{"compound": "La3 N1 O1 S2", "space_group": "#12", "system": "+2.25% shear deformation between [100] and [010]", "method": "r²SCAN", "lowest ω_opt(Γ) (< 0 if imaginary) [cm-1]": 62.42, "orientationally averaged electronic relative permittivity εr,∞": 5.588, "long-wavelength index of refraction (isotropic average)": 2.364}